Calculated properties

## U2O2Se (P-3m1)
r2SCAN results
atomic volume: 18.8 A^3/atom

## Tl2MgSnS4 (I-42m)
r2SCAN results
atomic volume: 25.6 A^3/atom

## Eu3HgO (Pm-3m)
r2SCAN results
atomic volume: 24.9 A^3/atom

## Mg2MoO5 (C2/m)
r2SCAN results
atomic volume: 14.0 A^3/atom